Simulation summary

wurtzite GaN alloyed with Mg and Hf at 8.33% and 8.33% of the cation sites, respectively, (0001) film at -2% biaxial strain, one quasi-random Ga40Mg4Hf4N48 cell, single domain; r2SCAN+rVV10 (remark: not checked against measurements); elastic constant C11 351 GPa; elastic constant C12 161 GPa; elastic constant C13 116 GPa; elastic constant C33 365 GPa; elastic constant C44 79 GPa
wurtzite AlN with Ti on 4.17% of the cation sites and C on 4.17% of the anion sites, stress-free, one quasi-random Al46Ti2C2N46 cell, single domain; GGA-PBEsol (remark: not checked against measurements); elastic constant C11 368 GPa; elastic constant C12 139 GPa; elastic constant C13 110 GPa; elastic constant C33 333 GPa; elastic constant C44 109 GPa
wurtzite AlN alloyed with Mg and W at 12.5% and 4.17% of the cation sites, respectively, stress-free, one quasi-random Al40Mg6W2N48 cell, single domain; HSE06 (remark: not checked against measurements); elastic constant C11 355 GPa; elastic constant C12 134 GPa; elastic constant C13 110 GPa; elastic constant C33 291 GPa; elastic constant C44 109 GPa
wurtzite Al0.67Sc0.33N with Zn on 2.08% of the cation sites and O on 2.08% of the anion sites, stress-free, one quasi-random Al31Sc16ZnN47O cell, single domain; r²SCAN (remark: not checked against measurements); elastic constant C11 308 GPa; elastic constant C12 149 GPa; elastic constant C13 131 GPa; elastic constant C33 201 GPa; elastic constant C44 100 GPa
vacancy-compensated Sb-doped Pca2₁ Hf$_{0.5}$Zr$_{0.5}$O$_2$, Sb on 6.25% of cation sites and vacancies on 1.56% of O sites, stress-free, one quasi-random Hf15Zr15Sb2O63 cell, single domain, axis 1 the long one and 3 along the polarization as counted from fluorite; r2SCAN+rVV10 (remark: not checked against measurements); elastic constant C11 360 GPa; elastic constant C22 364 GPa; elastic constant C33 359 GPa; elastic constant C23 119 GPa; elastic constant C13 109 GPa; elastic constant C12 143 GPa
vacancy-compensated Mn-doped Pca2₁ ZrO$_2$, Mn on 9.38% of cation sites and vacancies on 4.69% of O sites, stress-free, one quasi-random Zr29Mn3O61 cell, single domain, axis 1 the long one and 3 along the polarization as counted from fluorite; r²SCAN (remark: not checked against measurements; a more distorted form of the stress-free polar phase is lower); elastic constant C11 296 GPa; elastic constant C22 356 GPa; elastic constant C33 348 GPa; elastic constant C23 121 GPa; elastic constant C13 92 GPa; elastic constant C12 120 GPa
vacancy-compensated Sr-doped Pca2₁ Hf$_{0.5}$Zr$_{0.5}$O$_2$, Sr on 6.25% of cation sites and vacancies on 3.12% of O sites, (001) film at 0% biaxial strain, one quasi-random Hf15Zr15Sr2O62 cell, single domain, axis 1 the long one and 3 along the polarization as counted from fluorite; LDA (remark: not checked against measurements); elastic constant C11 372 GPa; elastic constant C22 353 GPa; elastic constant C33 354 GPa; elastic constant C23 121 GPa; elastic constant C13 128 GPa; elastic constant C12 154 GPa
vacancy-compensated Y-doped Pca2₁ Hf$_{0.5}$Zr$_{0.5}$O$_2$, Y on 12.5% of cation sites and vacancies on 3.12% of O sites, (001) film at 0% biaxial strain, one quasi-random Hf14Zr14Y4O62 cell, single domain, axis 1 the long one and 3 along the polarization as counted from fluorite; LDA (remark: not checked against measurements); elastic constant C11 358 GPa; elastic constant C22 392 GPa; elastic constant C33 395 GPa; elastic constant C23 142 GPa; elastic constant C13 134 GPa; elastic constant C12 159 GPa
polar orthorhombic (Pca21) Hf0.25Zr0.75O2 with Sr on 3.12% of the cation sites and compensating vacancies on 1.56% of the O sites, stress-free, one quasi-random Zr24Hf7SrO63 cell, single domain, axis 1 the long one and 3 along the polarization as counted from fluorite; r2SCAN+rVV10 (remark: not checked against measurements); elastic constant C11 366 GPa; elastic constant C22 368 GPa; elastic constant C33 364 GPa; elastic constant C23 120 GPa; elastic constant C13 111 GPa; elastic constant C12 142 GPa
wurtzite Al0.75Sc0.25N with In on 8.33% of the cation sites, stress-free, one quasi-random Al32Sc12In4N48 cell, single domain; HSE06 (remark: not checked against measurements); elastic constant C11 317 GPa; elastic constant C12 143 GPa; elastic constant C13 126 GPa; elastic constant C33 250 GPa; elastic constant C44 98 GPa
wurtzite GaN alloyed with Be and Ti at 16.7% and 16.7% of the cation sites, respectively, stress-free, one quasi-random Ga32Be8Ti8N48 cell, single domain; r²SCAN (remark: not checked against measurements); elastic constant C11 325 GPa; elastic constant C12 130 GPa; elastic constant C13 109 GPa; elastic constant C33 315 GPa; elastic constant C44 91 GPa
wurtzite AlN with Sc on 16.7% of the cation sites, (0001) film at +1% biaxial strain, one quasi-random Al40Sc8N48 cell, single domain; GGA-PBEsol (remark: not checked against measurements); elastic constant C11 319 GPa; elastic constant C12 134 GPa; elastic constant C13 122 GPa; elastic constant C33 233 GPa; elastic constant C44 107 GPa
wurtzite-type AlN doped with calcium on 8.33% of the cation sites and oxygen on 8.33% of the anion sites, stress-free, one quasi-random Al44Ca4N44O4 cell, single domain; GGA-PBEsol (remark: not checked against measurements); elastic constant C11 331 GPa; elastic constant C12 136 GPa; elastic constant C13 109 GPa; elastic constant C33 292 GPa; elastic constant C44 98 GPa
P-doped wurtzite Al$_{0.67}$Sc$_{0.33}$N (2.08% anion substitution), stress-free, one quasi-random Al32Sc16PN47 cell, single domain; GGA-PBEsol (remark: not checked against measurements); elastic constant C11 290 GPa; elastic constant C12 148 GPa; elastic constant C13 127 GPa; elastic constant C33 191 GPa; elastic constant C44 94 GPa
polar orthorhombic (Pca21) ZrO2 with Y on 6.25% of the cation sites and compensating vacancies on 1.56% of the O sites, (111) film at -1% biaxial strain, one quasi-random Zr30Y2O63 cell, single domain, axis 1 the long one and 3 along the polarization as counted from fluorite; GGA-PBEsol (remark: not checked against measurements); elastic constant C11 368 GPa; elastic constant C22 370 GPa; elastic constant C33 364 GPa; elastic constant C23 130 GPa; elastic constant C13 125 GPa; elastic constant C12 158 GPa
wurtzite-structure Al$_{0.67}$Sc$_{0.33}$N with 16.7% of its cation sites occupied by B, (0001) film at -3% biaxial strain, one quasi-random Al24Sc16B8N48 cell, single domain; r2SCAN+rVV10 (remark: not checked against measurements); elastic constant C11 312 GPa; elastic constant C12 177 GPa; elastic constant C13 131 GPa; elastic constant C33 264 GPa; elastic constant C44 76 GPa
wurtzite AlN alloyed with Ca and Ti at 8.33% and 8.33% of the cation sites, respectively, (0001) film at -1% biaxial strain, one quasi-random Al40Ca4Ti4N48 cell, single domain; GGA-PBEsol (remark: not checked against measurements); elastic constant C11 328 GPa; elastic constant C12 147 GPa; elastic constant C13 118 GPa; elastic constant C33 296 GPa; elastic constant C44 89 GPa
vacancy-compensated Mg-doped Pca2₁ Hf$_{0.5}$Zr$_{0.5}$O$_2$, Mg on 3.12% of cation sites and vacancies on 1.56% of O sites, (111) film at +3% biaxial strain, one quasi-random Zr16Hf15MgO63 cell, single domain, axis 1 the long one and 3 along the polarization as counted from fluorite; r2SCAN+rVV10 (remark: not checked against measurements); elastic constant C11 222 GPa; elastic constant C22 360 GPa; elastic constant C33 367 GPa; elastic constant C23 104 GPa; elastic constant C13 50 GPa; elastic constant C12 72 GPa
wurtzite AlN alloyed with Zn and Zr at 8.33% and 8.33% of the cation sites, respectively, (0001) film at -3% biaxial strain, one quasi-random Al40Zn4Zr4N48 cell, single domain; GGA-PBEsol (remark: not checked against measurements); elastic constant C11 374 GPa; elastic constant C12 175 GPa; elastic constant C13 124 GPa; elastic constant C33 372 GPa; elastic constant C44 78 GPa
wurtzite-structure ZnO with 8.33% of its cation sites occupied by Be, (0001) film at -2% biaxial strain, one quasi-random Zn44Be4O48 cell, single domain; GGA-PBEsol (remark: not checked against measurements); elastic constant C11 217 GPa; elastic constant C12 133 GPa; elastic constant C13 119 GPa; elastic constant C33 265 GPa; elastic constant C44 36 GPa
polar orthorhombic (Pca21) Hf0.5Zr0.5O2 with Si on 3.12% of the cation sites and uncompensated vacancies on 3.12% of the O sites, stress-free, one quasi-random Zr16Hf15SiO62 cell, single domain, axis 1 the long one and 3 along the polarization as counted from fluorite; r²SCAN (remark: not checked against measurements); elastic constant C11 342 GPa; elastic constant C22 360 GPa; elastic constant C33 371 GPa; elastic constant C23 118 GPa; elastic constant C13 99 GPa; elastic constant C12 121 GPa
wurtzite-structure AlN with 8.33% of its cation sites occupied by La, (0001) film at -1% biaxial strain, one quasi-random Al44La4N48 cell, single domain; LDA (remark: not checked against measurements); elastic constant C11 340 GPa; elastic constant C12 153 GPa; elastic constant C13 117 GPa; elastic constant C33 347 GPa; elastic constant C44 88 GPa
wurtzite-structure AlN with 8.33% of its cation sites occupied by Lu, (0001) film at -2% biaxial strain, one quasi-random Al44Lu4N48 cell, single domain; r²SCAN (remark: not checked against measurements); elastic constant C11 398 GPa; elastic constant C12 164 GPa; elastic constant C13 120 GPa; elastic constant C33 381 GPa; elastic constant C44 103 GPa
Al,Sc-codoped polar orthorhombic (Pca2_1) HfO$_2$ with Al on 6.25% and Sc on 6.25% of the cation sites and compensating vacancies on 3.12% of the O sites, stress-free, one quasi-random Hf28Al2Sc2O62 cell, single domain, axis 1 the long one and 3 along the polarization as counted from fluorite; GGA-PBEsol (remark: not checked against measurements); elastic constant C11 292 GPa; elastic constant C22 364 GPa; elastic constant C33 379 GPa; elastic constant C23 132 GPa; elastic constant C13 80 GPa; elastic constant C12 118 GPa